DFT results

crystal & case & functional & remark & result \\
\hline
a regular O atom near the interface of amorphous HfO2 on amorphous InGa3Zn2O8 & 0.1 Å into the amorphous HfO2 from interface 2, total charge +1, reaction: O-H → H on another O, sought towards the channel's middle & r2SCAN & one path at one site in one model; only H's modes are counted; not checked against measurements & vibrational zero-point term in the forward activation barrier for ¹H -0.135 eV; ΔZPE of the forward barrier for D -0.095 eV; ZPE correction to the reverse activation energy (H) -0.141 eV; zero-point vibrational energy correction to the reverse activation barrier, deuterium isotope -0.100 eV; ZPE correction to ΔE_rxn with ordinary hydrogen (protium) 0.007 eV; reaction ZPE change, products minus reactants, with D 0.005 eV \\
AlN(0001) with θ(NH2) = 0.75 and θ(NH3) = 0.25 per top-layer Al atom & reaction N-H* + MoO2(acac)2 → N-MoO2(acac)* + Hacac (MoO2(acac)2 = bis(acetylacetonato)dioxomolybdenum), 1.00 nm² supercell, gas pressure 10 Pa & transition-state theory on optB88-vdW//r2SCAN+rVV10 & r2SCAN+rVV10 missed its lab check on sticking probabilities; a higher saddle may lie on the way; an unconfirmed saddle; an upper limit; crowded by its periodic images; from a constrained structure, not a true saddle; other bonds change too; the polar slab has an unscreened field & log10(net TOF / s⁻¹) at 150 °C, without competing reactions -12.0; log10(net TOF / s⁻¹) at 250 °C, without competing reactions -10.4; log10(net TOF / s⁻¹) at 350 °C, without competing reactions -9.3; log10(net TOF / s⁻¹) at 450 °C, without competing reactions -8.4 \\
amorphous In-Zn-O with In:Zn = 1:3 & O atom (bonded to 1 In and 3 Zn; 2.95 Å from the defect) at an O vacancy (charge +2; the missing O was bonded to 2 In and 1 Zn; nearest metals In at 2.3 Å, Zn at 2.3 Å, In at 2.7 Å, Zn at 2.8 Å and Zn at 2.9 Å) & LAK on r2SCAN geometries & such values missed their lab check; a learned potential made the glass & ¹⁷O C_Q 2.66 MHz \\
Ge-H cleavage reaction between the HF2⁻ anion and SiGe in aqueous media (cluster model: Ge(GeH3)2(SiH3)-H) & with 3 extra water molecules treated explicitly, 1 mol L⁻¹ etchant, direct pathway involving no adduct & PBE0-D3(BJ)/SMD//B3LYP-D4 & this method missed its lab check & free energy of the pre-reaction complex with respect to the isolated reactants at 25 °C 27.0 kJ mol⁻¹; ΔG‡ vs. separated reactants (Ge–F formation, Ge–H cleavage, H transfer, 25 °C) 136.4 kJ mol⁻¹; free energy of the product complex with respect to the isolated reactants at 25 °C 46.2 kJ mol⁻¹ \\
SiO2(101) (α-cristobalite, 4.9 single silanols/nm²) & band of the O-H stretch of hydrogen-bonded OH bonded to Si (2 modes per cell) at the reacting site before the step Hf-O-H* + ZrCl4 → Hf-O-ZrCl3* + HCl (earlier: HfCl4 binds at O-H and loses Cl as HCl, then H2O replaces the grafted group's Cl with OH, releasing HCl (three times)), cell covering 1.6 square nanometres & r2SCAN+rVV10 & not checked against measurements & surface-normal component of the infrared intensity per cell 450 km/mol \\
gaseous Al(C9H11F6N2O)(Me)2 (C9H11F6N2O has SMILES CN(C)CCN=C(C=C([O-])C(F)(F)F)C(F)(F)F) & from the crystal with space group P21/c, 4 formula units per primitive cell, hypothetical packing copied from the In analogue, an ordered model of a disordered crystal & rev-vdW-DF2 & - & total dipole moment 6.60 D; lowest ω_harm 18 cm⁻¹; mean Al–O bond distance 1.952 Å; mean Al–N bond distance 2.149 Å; mean Al–C bond distance 1.986 Å \\
bixbyite yttrium oxide & point defect V_Y, charge +2, spin 3/2, on the Y site with 6 O at a mean 2.28 Å, about C2 symmetry, nucleus: Y with 6 O at 2.20 to 2.40 Å, 2.4 Å from the atom with the most spin, mean of 2 alike & DD-PBE0 on HSE06 geometries & the state is in doubt; the ground state is unsure; the isotropic part lacks core polarization & ⁸⁹Y isotropic hyperfine coupling constant 1.16 MHz; A_dip(⁸⁹Y) (A∥ = A_iso + 2A_dip) -0.21 MHz \\
gaseous Nb(NMe2)3 & name: tris(dimethylamido)niobium & ωB97X-D3(BJ) & - & ZPE 6.671 eV \\